Calculated properties

hybrid DFT (HSE06) predicts that the (110) surface of Cu2HgGeS2Se2 (Fmm2) (14.0 Å film) has a calculated Eg (direct) of 0.656 eV. AM05 gives a neutral Zn-on-Ga antisite in ZnGaNO (Pmc21) (32-atom cell) (remark: doubtful: the moment doesn't fit the electron count, so bands are partly filled on this k-mesh) a net spin magnetic moment per cell of 0.650 μB and a maximum site-projected spin moment of 0.108 μB. DFT (r2SCAN) gives Mn6Rh5Pd (Cmmm) a calculated VBM–CBM gap of 0.0 eV. SevenNet-0 (machine-learned potential) gives MoAl4 (I4/m) (remark: doubtful: it relaxed to a cell whose proportions differ from the given one's by over 8%) a modulus of rigidity (Hill average) of 14.14 GPa, a modulus of elasticity (Hill average) of 40.74 GPa, an elastic stiffness constant C11 of 144.5 GPa, an elastic stiffness constant C12 of 117.2 GPa, an elastic stiffness constant C13 of 100.9 GPa and an elastic stiffness constant C33 of 120.1 GPa. SG4 predicts that Hf2PdNi3Al2 (P-4m2) has an average DOS within approximately ±0.4 eV of the Fermi level of 0.638 states/eV per atom. hybrid DFT (HSE06) gives Al at the Zn position in Y2CuZnAs2O2 (P-4m2) (1 in 4) an average DOS within approximately ±0.4 eV of the Fermi level of 0.140 states/eV per atom. DFT-PBEsol gives an ultrathin sheet of SnTiO3 a cell length a of 5.074 Å and an out-of-plane distance between the outermost atoms of 4.363 Å. hybrid DFT (HSE06) predicts that MgGa2S2Se2 (P1) has a hole conductivity effective mass (directional harmonic mean) of 0.571 m₀. Hartree-Fock gives a neutral K vacancy in K2NaRhH6 (P-3m1) (30-atom cell) a net spin magnetic moment per cell of 1 μB and a maximum site-projected spin moment of 0.083 μB. DFT (LDA) predicts that a neutral native N interstitial in KH2N (P21212) (32-atom cell) has a net spin magnetic moment per cell of 1 μB and a maximum site-projected spin moment of 0.295 μB. r2SCAN+rVV10 gives SnGeSeS (Pc) a calculated VBM–CBM gap of 1.0 eV. hybrid DFT (HSE06) gives Pd2Pt2SiGe (Imma) a volume of 15 A^3/atom. r2SCAN+SOC predicts that ZrNbSb (Pnma) (remark: doubtful: it includes the strain energy of another functional's geometry) has a formation enthalpy of -0.6 eV/atom. hybrid DFT (HSE06) predicts that I at the Se position (site 1 of 2) in Hg2Zn2SeTe3 (Pm) (1 in 4) (remark: doubtful) has a calculated largest Eg near the Fermi energy of 0.406 eV. hybrid DFT (HSE06) gives Pd at the Au position (next to 4 Ag, 2 Au and 6 Zn) in Au5Ag2Zn5 (C2/m) (1 in 15) a substitution energy of -0.8 eV. r2SCAN+SOC predicts that the (101) surface of CaIr2Zn4 (I4/mmm) (8.2 Å film) (remark: doubtful: it includes the strain energy of another functional's geometry) has a surface energy γ of 1.5 J/m2.